At the r2SCAN ΔSCF on r2SCAN+rVV10 geometries level, a C atom (bonded to 3 H and N; C-N 1.46 Å) of intact adsorbed ZrCp(NMe2)3 on OH-terminated amorphous InGaZnO$_4$ (6.9 OH nm⁻²) (coverage 0.86 per nm²) (remark: not checked against measurements; one small patch, and a learned potential made the glass; the surface is metastable, as it has a lower form; at best metastable, as a reacted form is lower) shows a ΔE$_B$(C 1s) vs. gas-phase CpZr[N(CH3)2]3 (C bonded to 3 H and N) of -1.10 eV, an initial-state part of the C 1s shift (relative to C bonded to 3 H and N in gaseous ZrCp(NMe2)3) of 0.32 eV and a final-state (screening) part of the C 1s shift (relative to C bonded to 3 H and N in gaseous ZrCp(NMe2)3) of -1.42 eV. According to LAK on r2SCAN geometries, an O atom (bonded to 3 In; 3.15 Å from the defect) at an O vacancy holding two H (charge 0; as two H on metals; the missing O was bonded to 4 In; nearest metals In at 1.8 Å, In at 2.4 Å, In at 2.5 Å, In at 3.1 Å and In at 3.7 Å) in amorphous In$_2$O$_3$ (a-In$_2$O$_3$) (remark: such values missed their lab check; a learned potential made the glass) has a C_Q(¹⁷O) of 3.97 MHz. According to r2SCAN+rVV10, the etch step (*Si)2(*SiH)SiF + HF(g) + H2O(g) → (*Si)2SiF2 + *SiH2 + H2O(g) (HF breaking the Si-Si dimer bond, with H2O as the proton's relay; biaxially strained by +2%) on Si(100)-(2×1), with one H on each dimer atom (1.23 nm² cell) has a length of the new silicon–fluorine bond in the reaction product of 1.60 angstrom and a length of the new silicon–hydrogen bond in the reaction product of 1.48 angstrom. At the DFT-PBEsol level, vacancies created by randomly removing Si atoms in CaSi$_2$ in No. 166 (6.1 per 100 lattice sites, or 9% of the Si sites) shows a density of states at the Fermi level of 0.33 states/(eV atom). According to optB86b-vdW, bilayer Ga$_2$S$_3$ in the α-In$_2$Se$_3$ structure with oppositely polarized layers (octahedral sides inward, AbBcA BaCcB stacking) (sites lettered from the bottom, anions in capitals) (remark: not checked against measurements) has a calculated E$_{gap}$ of 1.59 eV. At the DFT-PBEsol level, monoclinic (P21/c) ZrO2 with Ti on 12.5% of the cation sites (clamped to the polar phase's (111) plane at +2% biaxial strain, in its own lowest orientation, one quasi-random Zr28Ti4O64 cell) (remark: not checked against measurements) shows a direction-averaged clamped-strain static permittivity of 25.4, a static permittivity normal to the film at fixed strain, with its long axis at about 55° to the film's normal, its twofold axis at about 55° to the film's normal and the normal within its obtuse angle of 26.8, a ⟨ε$_∞$⟩ of 5.75, a smallest principal component of the clamped static dielectric tensor of 19.5, an intermediate principal value of the clamped static dielectric tensor of 28.1 and a greatest principal value of the static relative permittivity tensor at zero strain change of 28.6. At the CCSD(T)//ωB97X-D3(BJ) level, the gas-phase EI fragmentation pathway MoSF + e⁻ → MoS + F⁺ + 2e⁻ (remark: not checked against measurements; some of this molecule's thresholds have a large triples correction) shows a reaction threshold energy from thermochemistry at 0 K of 23.03 eV. According to DFT-HSE06, a Ti$_{Hf}$ center in ordered Hf$_{0.5}$Zr$_{0.5}$O$_2$ in No. 7 (polar orthorhombic phase, Hf and Zr in alternate (001) planes, charge +2, spin 1, about C1 symmetry, nucleus: Ti with 7 O at 1.90 to 2.21 Å, part of the defect, 2.21 Å from the atom with the most spin) (remark: transition-metal guests' couplings missed their lab check; a lower, rearranged state exists; much of the isotropic part may be the PAW potential's error; the orbital term is left out, and may be large) has a smallest-magnitude principal value of the ⁴⁷Ti hyperfine tensor of 3.30 MHz, a principal titanium-47 hyperfine parameter of intermediate magnitude of 3.45 MHz, a largest-magnitude principal value of the ⁴⁷Ti hyperfine tensor of 3.71 MHz and a core spin-polarisation contribution to the ⁴⁷Ti Fermi contact term of -1.55 MHz. According to DFT-r2SCAN, TaLiO$_3$ in No. 161 (LiNbO3-type structure, in uniaxial strain normal to (0001), lateral lattice held) has a frequency of the softest non-translational phonon mode in a small supercell under 6% tensile strain (negative values denote imaginary modes) of 3.32 THz and a frequency of the softest non-translational phonon mode in a small supercell under 9% tensile strain (negative values denote imaginary modes) of 2.94 THz. According to ωB97M-V/C-PCM//B3LYP-D4, the aqueous cleavage of the Ge-Si bond of Ge(GeH3)2(OH)-SiH3 (a cluster model of SiGe) by OH⁻ (3 further explicit waters, etchant at 1 mol/L, associative path) (remark: this method missed its lab check; ωB97M-V's barriers for Ge and SiGe are far above those from measured etch rates) has a free energy of activation ΔG$_{act}$ (25 °C, max. rise from reactants or any prior minimum) of 84.8 kJ/mol and a log10 of the per-bond transition state theory rate in s⁻¹ at 25 °C in 1 M etchant of -2.1. At the HSE06 on r2SCAN geometries level, La interstitial in a-SiBCN with 8% H (charge +1, Fermi level at mid-gap, mean over cells' lowest sites) (remark: not checked against measurements; the glass is a bond-switching model; the guest binds to a flaw of the glass in some cells; the glass settled further in some cells) shows an E$_{sol}$ vs. isolated La atom of -7.30 eV. At the B3LYP-D4/C-PCM level, the B-O bond-breaking reaction of water with the borosilicate glass model B(OH)$_2$-OSi(OH)$_3$ in aqueous solution (aided by H$_2$SO$_4$) (3 further explicit waters, etchant at 1 mol/L, its parts already together, associative path) (remark: this method missed its lab check) shows a free-energy increase ΔG at 25 °C between the two states identified by ωB97M-V as setting the barrier of 41.9 kJ/mol. At the r2SCAN (VASP) level, As on C's site at the quadruple Shockley stacking fault (4,4) on (0001) in SiC in P63mc (4H polytype, Zhdanov numbers counted towards the Si face, charge +1, relative to its cubic site in the bulk on the polar fault's lower-energy side) (remark: not checked against measurements; uncertain by about 0.01 eV from the potential step across the fault) shows a site energy ΔE in a hexagonal (h) stacking environment, 0.9 Å from the centre of the planar defect towards the cation-terminated face of 0.129 eV, a segregation energy E$_{seg}$ (negative if favorable) in locally cubic stacking, 1.6 Å from the fault center on the anion-face side of 0.170 eV, a site energy ΔE in a cubic stacking environment, 3.5 Å from the centre of the planar defect towards the cation-terminated face of 0.131 eV, a segregation energy E$_{seg}$ (negative if favorable) in locally cubic stacking, 4.1 Å from the fault center on the anion-face side of 0.106 eV and a relative energy of the site in a hexagonally stacked layer 14.2 Å from the fault centre towards the anion-terminated face of 0.000 eV. According to DFT-r2SCAN, an In atom (with a share of the trapped electrons; neighbours O at 2.08, 2.17, 2.21 and 2.29 Å; nearest metal In at 2.82 Å; 2.67 Å from the defect) at interstitial H (charge -1; as a hydroxyl; nearest metals Zn at 2.4 Å, Ga at 2.5 Å, In at 2.7 Å, In at 2.7 Å and In at 2.7 Å) in amorphous 2:1:3 indium-gallium-zinc oxide (remark: such values missed their lab check, which had only other elements; a learned potential made the glass; metals trap two of the electrons, and in HSE06 such forms are almost never as stable as charge +1; includes a lasting rearrangement of the glass) has a C_Q(¹¹⁵In) of -224 MHz and an EFG asymmetry parameter η of 0.88. At the DFT-r2SCAN level, Tl$_2$Ba in No. 194 (r2SCAN structure) shows an average Fermi velocity of 6.87 ×10⁵ m/s. At the r2SCAN+rVV10 level, the reaction O-SiMe3* + O → O-SiMe2(CH2)* + OH (hydrogen abstraction by a radical; following O-H* + SiMe3(NMe2) → O-SiMe3* + HNMe2; the grafted Si is bonded to one O of the surface) on α-cristobalite SiO2(101) with 4.9 single silanols per nm² (1.63 nm² cell) shows a net Bader charge of the reacting C atom at the saddle point of -0.81 e, a net Bader charge of the reacting H atom at the saddle point of 0.24 e and a net Bader charge of the reacting O atom at the saddle point of -0.28 e. According to PBEsol ΔSCF on r2SCAN+rVV10 geometries, a Si atom (in Cl3Si; bonded to 3 Cl, and to O of the surface) of the adsorbed product of the step O-H* + SiCl4 → O-SiCl3* + HCl on hydroxylated α-Al$_2$O$_3$(0001) termination with 15.3 μ-OH/nm² (coverage 0.73 per nm²) (remark: not checked against measurements; the product may have lower forms) has a shift in Si 2p3/2 core ionisation energy relative to silicon attached to 4 Cl in SiCl$_4$ gas of -2.43 eV. At the HSE06-D3(BJ)//r2SCAN+rVV10 level, the etch step *OH + *OH → *O + H2O(g) (H2O forming from OH and a neighbouring OH; once the site has reacted with 2 HF) on clean anatase TiO$_2$(101) (1.16 nm² cell) (remark: not checked against measurements; other bonds change too; the initial surface may have a lower form) shows a ΔE to separated products, best site found of 0.93 eV. According to DD-r2SCAN, interstitial Hf in monoclinic HfO2 in P21/c (net spin 0 μB at charge 0 and 1 μB at charge -1) has an acceptor level (-/0) above E$_v$ of 5.69 eV and an acceptor level (-/0) below E$_c$ of 0.89 eV. According to transition-state theory on rev-vdW-DF2//r2SCAN+rVV10 (no better than guessing on published processes), the initial uptake of HfCl4 after the inhibitor 2,2,6,6-tetramethyl-3,5-heptanedione (enol) (100 Pa; a full layer wherever it stays) on bare W(110) versus amorphous Si$_3$N$_4$ with surface densities of 4.3 nm⁻² NH$_2$ and 4.3 nm⁻² NH (precursor at 10 Pa) (remark: this method missed its lab check on sticking probabilities; first steps on ideal surfaces, not a film's selectivity; one patch of a glass that a learned potential made; the slab has a lower form; this approach missed its lab check on selectivity; uptake on Si3N4 may be too high; uptake on W(110) is rough) has a log10[uptake rate on W(110) / uptake rate on Si$_3$N$_4$] at 150 °C of -10.3 and a log10[uptake rate on W(110) / uptake rate on Si$_3$N$_4$] at 250 °C of -9.2. At the harmonic transition-state theory on rev-vdW-DF2 level, the reaction Ti(N(CH3)2)2Cl2* + AlH3* → Ti(N(CH3)2)2Cl* + AlH3Cl* on Al-terminated Al3Ti(110) (remark: this method missed its lab check on barriers) shows a log10 k$_{fwd}$ (s⁻¹ per site, unit coverages) at 200 °C of 6.1, a log10 k$_{fwd}$ (s⁻¹ per site, unit coverages) at 300 °C of 7.3, a log10 k$_{fwd}$ (s⁻¹ per site, unit coverages) at 400 °C of 8.2 and a 300 °C reverse rate constant per site at unit coverages, log10(k/s⁻¹) of 5.4. According to r2SCAN-D4//ωB97X-D3(BJ), vapor-phase H$_2$O addition to MoOF$_4$ producing Mo(OH)$_2$F$_4$ (remark: not checked against measurements) has an enthalpy of reaction at 298 K of 16.5 kJ/mol. At the RPBE level, epitaxial Mo strained to the in-plane lattice of V(100) (remark: the same calculation in r2SCAN+rVV10 missed its lab check on wetting; the slab's magnetism may be an artefact) shows an energy cost per film atom of growing monolayer 1 from strain-free bulk metal (negative when wetting is favoured) of 0.22 eV, a ΔE per atom for adding monolayer 2 from unstrained bulk metal of 0.12 eV, a ΔE per atom for adding monolayer 3 from unstrained bulk metal of 0.20 eV, an energy per unit area to cover the bare substrate with one monolayer taken from the bulk metal of 0.39 J/m^2, a first-layer binding energy per atom with respect to isolated gas-phase atoms (positive if bound) of 5.43 eV and a first-monolayer subsurface energy relative to the surface overlayer, per atom (negative if burial is favoured) of -0.24 eV. According to B2GP-PLYP-D3(BJ)//ωB97X-D3(BJ), the gas-phase ion-pair formation e⁻ + TMDSO → CH3SiH(O)CH3⁻ + SiHMe2⁺ + e⁻ (parent molecule: 1,1,3,3-tetramethyldisiloxane) (remark: not checked against measurements) has a reaction threshold energy from thermochemistry at 0 K of 9.41 eV. At the r2SCAN+rVV10 level, pseudomorphic Ru on Ag(111) (remark: this method missed its lab check on wetting) shows an energy cost per film atom of growing monolayer 1 from strain-free bulk metal (negative when wetting is favoured) of 1.76 eV, a ΔE per atom for adding monolayer 2 from unstrained bulk metal of -0.08 eV, a ΔE per atom for adding monolayer 3 from unstrained bulk metal of 0.23 eV, an energy per unit area to cover the bare substrate with one monolayer taken from the bulk metal of 3.92 J/m^2, a first-layer binding energy per atom with respect to isolated gas-phase atoms (positive if bound) of 4.91 eV and a first-monolayer subsurface energy relative to the surface overlayer, per atom (negative if burial is favoured) of -0.46 eV. According to PBEsol (partly with r2SCAN force constants) + T-matrix and Boltzmann transport, a Mo$_{Ga}$ center in 3C-GaP (charge +1, 2 unpaired electrons, no free-carrier scattering) (remark: the same calculation in r2SCAN missed its lab check on dopants that give free carriers; the defect's scattering is probably a little low; leaves out scattering by the defect's spin or reorientation; from a small supercell, whose images affect the defect strongly) has a concentration of defects at which the phonon thermal conductivity at 300 K falls by 10% of 9.8e+18 cm^-3 and a concentration of defects at which the phonon thermal conductivity at 300 K falls by 50% of 1.4e+20 cm^-3. At the r2SCAN on r2SCAN+rVV10 geometries level, an N atom (in FN; bonded to F, and to 3 Ru of the surface) of reacted NF3 (split into FN (on Ru) and 2 × F (on Ru)) on Ru(0001) with a quarter monolayer of atomic oxygen adsorbed at hcp hollows in a (2×2) arrangement (coverage 0.99 per nm²) (remark: other products may be lower) shows a ground-state QTAIM charge of N of -0.33 e, a net Bader charge of the core-ionized nitrogen atom, core-hole charge included of -0.47 e and a number of electrons gained by the adsorbate on core-hole formation from Bader analysis, which overestimates the charge transfer of 1.02. At the rev-vdW-DF2 level, H$_2$O on the Si/Ti-terminated C54 TiSi$_2$(131) surface (a < b < c setting) shows a change in zero-point energy upon adsorption of 0.08 eV, a net QTAIM charge on the adsorbate of 0.01 e, a ΔΦ (after minus before adsorption) at one adsorbate per 1.11 nm² of -0.45 eV and a harmonic ν$_{max}$ of the adsorbate of 3643 1/cm. At the r2SCAN+rVV10 on rev-vdW-DF2 geometries level, an ordered monolayer of the sulfonic acid C12H26O3S (R-SO3H → RSO3* + ½ H2, R = dodecyl) on bare W(110) (4.04 molecules per nm², 2 per cell) (remark: this kind of calculation missed its lab check; such changes were mostly too negative) shows a work function shift ΔΦ on coating of -3.42 eV. At the r2SCAN-D4/SMD//B3LYP-D4 with no outer waters level, the aqueous conversion of [MoF6(H2O)] (capped trigonal prismatic, singlet) to [MoF6] (octahedral, singlet) (balanced by liquid water) (remark: not checked against measurements) shows a standard free energy change ΔG° at 25 °C of 0.5 kJ/mol. According to r2SCAN+rVV10, a gain peak (mostly the Ge-H stretch of GeH bonded to three Ge; the lower in wavenumber of 2 such) in the infrared difference spectrum (after less before, reacting groups only, field normal to the surface, 20 cm-1 line width) of the step H2S(g) → SH* + H* (at two bonded surface atoms (bare Ge and bare Ge)) on otherwise hydrogen-covered germanium (110) face (1.4 nm² cell) (remark: the product may have lower forms) has a band position (harmonic approximation) of 2058 1/cm. At the ωB97X-D3(BJ) level, the gas-phase abstraction Ru(dmpd)2 + OH → Ru(CH3C(CH2)CHC(CH2)CH2)(dmpd) + H2O (dmpd: 2,4-dimethylpentadienyl) shows a Hirshfeld stockholder charge on the first product's ruthenium atom of 0.44 e, a newly formed O–H bond distance in product 2 of 0.96 angstrom, a MBO of the newly formed O–H bond in product 2 of 1.00 and a charge on the oxygen centre in the second product by Hirshfeld partitioning of -0.33 e.